HSE06 ΔSCF on r2SCAN+rVV10 geometries predicts that a surface Hf atom (bonded to 6 O, and to Cl of the adsorbate; 1.1 Å below the adsorbate-free surface's top heavy atom) beside the adsorbed product of the step O-H* + AlCl3 → O-AlCl2* + HCl on HfO<sub>2</sub>(001) (monoclinic, hydroxylated, bridging OH at 7.6 nm⁻²) (coverage 0.95 per nm²) (remark: its lab check passed, but had no case like this; the product may have lower forms; less sure for a transition metal in a compound) has a Hf 4f7/2 core-level shift with respect to the substrate line of 0.02 eV.

HSE06 ΔSCF on r2SCAN+rVV10 geometries predicts that a Hf atom (in C4H12HfN2; bonded to 2 N, and to 3 O of the surface) of the adsorbed product of the step O-H* + O-Hf(NMe2)3* → (O)2Hf(NMe2)2* + HNMe2 (earlier: Hf(NMe2)4 binds at O-H and loses NMe2 as HNMe2) on amorphous InGaZnO4 with 6.9 OH per nm² (coverage 0.86 per nm²) (remark: not checked against measurements; one small patch, and a learned potential made the glass; the surface is metastable, as it has a lower form; the product may have lower forms; less sure for a transition metal in a compound) has a Hf 4f7/2 CLS (reference: Hf bonded to 4 N in gas-phase TDMAHf) of -0.08 eV.

PBEsol ΔSCF on r2SCAN+rVV10 geometries gives a Hf atom (in C8H23HfN4; bonded to 4 N, and to C of the surface) of reacted Hf(NMe2)4 (split into C8H23HfN4 (on C) and H (on C)) on bare diamond(100), with symmetric dimers (2×1) (coverage 0.99 per nm²) (remark: not checked against measurements; other products may be lower; less sure for a transition metal in a compound) a Hf 4f7/2 CLS (reference: Hf bonded to 4 N in gas-phase TDMAHf) of 0.44 eV.

HSE06 ΔSCF on r2SCAN+rVV10 geometries gives a Hf atom (bonded to 4 N, and to O of the surface) of intact adsorbed Hf(NMe2)4 on AlN(0001), with OH on three in four of the top Al atoms and H2O on the rest (coverage 1.00 per nm²) (remark: not checked against measurements; the slab has an unscreened polarization field; the surface is metastable, as it has a lower form; at best metastable, as a reacted form is lower; less sure for a transition metal in a compound) a Hf 4f7/2 CLS (reference: Hf bonded to 4 N in gas-phase TDMAHf) of 0.09 eV.

PBEsol ΔSCF on r2SCAN+rVV10 geometries gives a Hf atom (in a molecule with no bond to the surface; bonded to O and 11 C) of intact adsorbed Hf(MeCp)2Me(OMe) on hydroxylated α-Al2O3(0001), with 15.3 bridging OH per nm² (coverage 0.73 per nm²) (remark: not checked against measurements; less sure for a transition metal in a compound) a core-level Hf 4f7/2 binding-energy shift (relative to Hf bonded to O and 11 C in gaseous Hf(MeCp)2Me(OMe)) of -0.65 eV.

PBEsol ΔSCF on r2SCAN+rVV10 geometries gives a Hf atom (bonded to 4 N, and to 2 Al of the surface) of intact adsorbed Hf(NEtMe)4 on bare Al(111) (coverage 0.69 per nm²) (remark: not checked against measurements; less sure for a transition metal in a compound) a core-level Hf 4f7/2 binding-energy shift (relative to Hf bonded to 4 N in gaseous Hf(NEtMe)4, after adding the adsorbate-free surface's work function) of -0.09 eV.

HSE06 ΔSCF on r2SCAN+rVV10 geometries gives a Hf atom (in C6H17HfN2O; bonded to 2 N and O, and to 2 O of the surface) of the adsorbed product of the step O-Hf(NEtMe)3* + H2O → O-Hf(NEtMe)2(OH)* + HNEtMe (earlier: Hf(NEtMe)4 binds at O-H and loses NEtMe as HNEtMe) on ZrO<sub>2</sub>(-111) (monoclinic, hydroxylated, bridging OH at 4.5 nm⁻²) (coverage 0.75 per nm²) (remark: not checked against measurements; the product may have lower forms; less sure for a transition metal in a compound) a Hf 4f7/2 binding energy shift relative to Hf bonded to 4 N in gas-phase Hf(NEtMe)4 of 0.18 eV.

r2SCAN ΔSCF on r2SCAN+rVV10 geometries predicts that a Hf atom (in C9H24HfN3; bonded to 3 N, and to O of the surface) of the adsorbed product of the step Hf(NEtMe)4 → Hf(NEtMe)3* + NEtMe* on clean (0001) surface of α-quartz SiO<sub>2</sub>, reconstructed into siloxane bridges (coverage 0.70 per nm²) (remark: not checked against measurements; the product may have lower forms; less sure for a transition metal in a compound) has a Hf 4f7/2 binding energy shift relative to Hf bonded to 4 N in gas-phase Hf(NEtMe)4 of 0.53 eV, an initial-state contribution to the Hf 4f7/2 core-level shift relative to Hf bonded to 4 N in gaseous Hf(NEtMe)4 of 0.94 eV and a final-state (screening) contribution to the Hf 4f7/2 core-level shift relative to Hf bonded to 4 N in gaseous Hf(NEtMe)4 of -0.41 eV.

RPBE ΔSCF on r2SCAN+rVV10 geometries gives a Hf atom (bonded to 3 N and 5 C) of intact adsorbed HfCp(NMe2)3 on adsorbate-free Pd (111) facet (coverage 0.95 per nm²) (remark: not checked against measurements; less sure for a transition metal in a compound) a core-level Hf 4f7/2 binding-energy shift (relative to Hf bonded to 3 N and 5 C in gaseous HfCp(NMe2)3, after adding the adsorbate-free surface's work function) of 0.72 eV.

r2SCAN ΔSCF on r2SCAN+rVV10 geometries predicts that a Hf atom (in a molecule with no bond to the surface; bonded to 3 N and 5 C) of intact adsorbed HfCp(NMe2)3 on Si(100)-2×1 surface saturated with H–Si–Si–OH dimers, all oriented the same way within a row (coverage 0.85 per nm²) (remark: not checked against measurements; the surface is metastable, as it has a lower form; less sure for a transition metal in a compound) has a Hf 4f7/2 core-level shift relative to Hf bonded to 3 N and 5 C in gas-phase HfCp(NMe2)3 of 0.05 eV, an initial-state part of the Hf 4f7/2 shift (relative to Hf bonded to 3 N and 5 C in gaseous HfCp(NMe2)3) of 1.03 eV and a final-state (screening) part of the Hf 4f7/2 shift (relative to Hf bonded to 3 N and 5 C in gaseous HfCp(NMe2)3) of -0.98 eV.

RPBE ΔSCF on r2SCAN+rVV10 geometries gives a Hf atom (in C12H35HfN4; bonded to 4 N, and to O of the surface) of reacted Hf(NEtMe)4 (turned into C12H35HfN4 (with H3 from the slab, on O)) on (111)-oriented TiN with O on every N site of the next growth layer and H attached to one of every three such O atoms (coverage 0.62 per nm²) (remark: not checked against measurements; an idealized termination; other products may be lower; less sure for a transition metal in a compound) a core-level Hf 4f7/2 binding-energy shift (relative to Hf bonded to 4 N in gaseous Hf(NEtMe)4, after adding the adsorbate-free surface's work function) of 0.33 eV.